Calculated properties

| crystal | symmetry | case | functional | remark | result | experiment |
|---|---|---|---|---|---|---|
| CsNaTa$_2$O$_6$ | P4/mmm, tetragonal | - | PBE | doubtful | hole conductivity effective mass (directional harmonic mean) 2.829 mₑ | - |
| SnGeBi$_4$Te$_8$ | - | nanosheet | GLLB-SC | - | hole conductivity effective mass (directional harmonic mean) 0.468 mₑ | - |
| γ-Si3N4 | Fd-3m | -2.4% biaxial strain in the (001) plane | GFN1-xTB (tight binding) | - | hole conductivity effective mass (directional harmonic mean) 0.848 mₑ; strain energy 17.79 meV per atom; direction-averaged in-plane stress σ$_{ip}$ (positive for tension) -13.72 GPa | - |
| Mn$_2$SiMoO$_7$ | Cm, monoclinic | - | PBEsol+U | - | hole conductivity effective mass (directional harmonic mean) 1.454 mₑ; largest local magnetic moment (spin contribution) 4.538 Bohr magnetons | - |
| Ag$_5$BiS$_4$ | Cmc2$_1$, orthorhombic | - | WC | - | hole conductivity effective mass (directional harmonic mean) 1.017 mₑ | - |
| Ga$_2$B$_3$N$_3$P$_2$ | Cm, monoclinic | - | r²SCAN | - | hole conductivity effective mass (directional harmonic mean) 0.364 mₑ | - |
| Cs$_2$Cu$_2$Br$_5$I | Fmm2, orthorhombic | on the lattice of Cs2Au2Br5I | PBE | doubtful | hole conductivity effective mass (directional harmonic mean) 1.967 mₑ | - |
| ordered Cd$_{0.5}$Zn$_{0.5}$S | P3m1, trigonal | - | PBEsol | - | hole conductivity effective mass (directional harmonic mean) 0.403 mₑ | - |
| HfGeO$_4$ | Pmn2$_1$, orthorhombic | - | PBE | - | hole conductivity effective mass (directional harmonic mean) 1.771 mₑ | - |
| Cd4ZnSe5 | I-4m2 | +1.6% uniaxial strain along [001], other dimensions held | mBJ | - | hole conductivity effective mass (directional harmonic mean) 0.409 mₑ | - |
| Sc$_3$B$_4$N$_7$ | Cm, monoclinic | at 2 GPa | LAK | - | hole conductivity effective mass (directional harmonic mean) 0.976 mₑ | - |
| ordered Ge$_{0.2}$Si$_{0.8}$C | P3m1, trigonal | +1% biaxial strain in the (0001) plane, other dimensions held | GFN1-xTB (tight binding) | - | hole conductivity effective mass (directional harmonic mean) 0.968 mₑ; strain energy 3.546 meV per atom; direction-averaged in-plane stress σ$_{ip}$ (positive for tension) 4.843 GPa | - |
| Cd3MgZn2O6 | P31m | - | LDA | doubtful: the gap is so narrow that the bands may be inverted | hole conductivity effective mass (directional harmonic mean) 0.255 mₑ | - |
| Sc4InB2N7 | Cm | +1% biaxial strain in the (001) plane | PBE | - | hole conductivity effective mass (directional harmonic mean) 0.633 mₑ; strain energy 1.569 meV per atom; direction-averaged in-plane stress σ$_{ip}$ (positive for tension) 2.231 GPa | - |
| W4SeS7 | Cm | -3.6% biaxial strain in the (100) plane | PBE | - | hole conductivity effective mass (directional harmonic mean) 0.835 mₑ | - |
| CdSc$_2$Te$_4$ | I-4, tetragonal | -4.5% uniaxial strain along [001], other dimensions held | r²SCAN | - | hole conductivity effective mass (directional harmonic mean) 1.823 mₑ; strain energy 6.927 meV per atom; axial stress under uniaxial loading (tensile positive) -1.236 GPa | - |
| CdPbTe2 | P3m1 | - | r²SCAN | doubtful | hole conductivity effective mass (directional harmonic mean) 0.486 mₑ | - |
| cubic BaTiO$_3$ | Pm-3m, cubic | - | PBEsol+U | doubtful | hole conductivity effective mass (directional harmonic mean) 1.074 mₑ | - |
| La$_2$LuAl$_3$O$_9$ | Cmmm, orthorhombic | - | LAK | - | hole conductivity effective mass (directional harmonic mean) 0.898 mₑ | - |
| BC8 C | - | +1.2% biaxial strain in the (110) plane | r²SCAN | - | hole conductivity effective mass (directional harmonic mean) 0.450 mₑ; strain energy 5.407 meV per atom; direction-averaged in-plane stress σ$_{ip}$ (positive for tension) 13.01 GPa | unstrained C (diamond, Fd-3m): hole mass = 1.1 m_e (300 K) |
| ordered MoSe$_{0.25}$Te$_{1.75}$ | Pm, monoclinic | +3% biaxial strain in the (001) plane, other dimensions held | LDA | - | hole conductivity effective mass (directional harmonic mean) 1.185 mₑ | - |
| In2Ga2AlP5 | R3m | -1.2% biaxial strain in the (0001) plane | r²SCAN+rVV10 | - | hole conductivity effective mass (directional harmonic mean) 0.293 mₑ | - |
| MgHgZn$_2$Te$_4$ | P-4m2, tetragonal | - | SCAN | - | hole conductivity effective mass (directional harmonic mean) 0.204 mₑ | - |
| Sc$_2$TaNbO$_8$ | P1, triclinic | - | PBEsol | - | hole conductivity effective mass (directional harmonic mean) 2.377 mₑ; energy per atom referenced to the P2-ordered phase with 75% unlike pairs 34.43 meV per atom | - |
| Hf3Si3N8 | R3 | +3.38% shear strain between [0001] and [1-100] | revPBE | - | hole conductivity effective mass (directional harmonic mean) 1.365 mₑ | - |
| K2Sn2AsSb | P3m1 | +1% uniaxial strain along [1-100] | PBE | doubtful: the gap is so narrow that the bands may be inverted | hole conductivity effective mass (directional harmonic mean) 0.347 mₑ | - |
| TiBiO$_3$ | R-3, rhombohedral | - | PBE+D3(BJ) | doubtful | hole conductivity effective mass (directional harmonic mean) 1.915 mₑ | - |
| K$_2$TaSbO$_6$ | P4/mmm, tetragonal | - | SCAN | doubtful | hole conductivity effective mass (directional harmonic mean) 1.239 mₑ | - |
| Ga4PAsSb2 | I-4 | - | PBEsol+D3(BJ) | - | hole conductivity effective mass (directional harmonic mean) 0.104 mₑ | - |
| monoclinic ferroelectric SnPS$_3$ | - | - | r²SCAN | - | hole conductivity effective mass (directional harmonic mean) 0.749 mₑ | - |
| ordered Zr$_{0.5}$Hf$_{0.5}$O$_2$ | P2$_1$, monoclinic | - | LDA | doubtful | hole conductivity effective mass (directional harmonic mean) 2.801 mₑ | - |
| gamma-CuBr | F-43m, cubic | - | r²SCAN | - | hole conductivity effective mass (directional harmonic mean) 0.638 mₑ | hole mass = 1.4 m_e |